Calculations on ScAgCu4 in F-43m with r2SCAN yield a Poisson's ratio (Voigt–Reuss–Hill average) of 0.342, a longitudinal wave speed c_L in a polycrystal of 4.884 km/s, a speed of sound (shear waves, polycrystal) of 2.394 km/s and a Θ_D (elastic) of 333.2 K. Calculations on AgInTe2 (silver indium telluride) in Pca2_1 with HSE06 yield a median optical excitation energy of 3.601 eV. Calculations on Au8Ag in I4/mmm with EAM (force field) yield a min. optical phonon freq. at Γ (imag. as negative) of 63.49 cm^-1. With PBEsol, we obtain for TiV2N in P4/nmm (lattice parameters set to ZrV2N values) an elastic tensor component C33 of 297.6 GPa, an elastic tensor component C44 of 35.92 GPa, a Poisson's ratio (Voigt–Reuss–Hill average) of 0.312, a longitudinal wave speed c_L in a polycrystal of 6.311 km/s, a speed of sound (shear waves, polycrystal) of 3.301 km/s and a Θ_D (elastic) of 470.7 K. Calculations on Sc5SiTe4 in I4/m with PET-OMAD-S (machine-learned potential) yield a G_Hill of 39.37 GPa, an E_VRH of 99.16 GPa, an elastic tensor component C11 of 148.9 GPa, an elastic tensor component C12 of 33.04 GPa, an elastic tensor component C13 of 17.16 GPa and an elastic tensor component C33 of 186.6 GPa. Calculations on Au2Pd4Sn3 in P-1 (lattice parameters set to Au2Ag4Sn3 values) with r2SCAN yield an average DOS within approximately ±0.2 eV of the Fermi level of 0.414 states/eV per atom. Calculations on Co2ClI5 in Amm2 (on the lattice of V2ClI5) with LDA yield a calculated band-gap energy of 0.40 eV. Calculations on KIrO2 in P-3m1 with PBEsol yield a formation enthalpy of -0.88 eV per atom. Calculations on MnAl6Pb2 in P-62m with PBEsol yield an incompressibility of 64 GPa. With r2SCAN, we obtain for Ba2BiBr in R-3m (lattice parameters set to Ba2BiI values) a G_Hill of 8.64 GPa, an E_VRH of 21.64 GPa, an elastic tensor component C11 of 32.31 GPa, an elastic tensor component C12 of 10.71 GPa and an elastic tensor component C13 of 7.29 GPa. Calculations on Nb2Ge in I4/mcm with PET-MAD-S 1.6 (machine-learned potential) yield a formation enthalpy of -0.44 eV per atom. With r2SCAN+D3(BJ), we obtain for GeIn2S2Te2 in Pmm2 (at p = 0.5 GPa) an average DOS within approximately ±0.4 eV of the Fermi level of 0.256 states/eV per atom. With r2SCAN, we obtain for KMnF2Cl2 in P4/mmm a volume of 20.1 Å³ per atom. With r2SCAN, we obtain for rocksalt zinc(II) sulfide in Fm-3m (biaxially strained by -2.4% in the (001) plane) an average DOS within approximately ±0.2 eV of the Fermi level of 0.085 states/eV per atom, an energy difference ΔE with respect to the unstrained lattice of 10.65 meV per atom and an average in-plane stress (σ_xx + σ_yy)/2 (tensile > 0) of -4.656 GPa. Calculations on ZrNbCoSi2 in I-4m2 with PBEsol+SOC yield a magnetic moment of 0.32 μ_B/atom. Calculations on Cu2HgSnSe2S2 in Fmm2 (biaxially strained by -0.8% in the (001) plane) with r2SCAN yield a unit-cell parameter a of 8.024 Å, a cell parameter along the b axis of 8.034 Å, a lattice constant c of 11.35 Å, a volumetric mass density of 6.072 g/cm^3, an average distance from each atom to its closest neighbor of 2.385 Å and a shortest center-to-vertex distance in the Cu coordination polyhedron of 2.291 Å.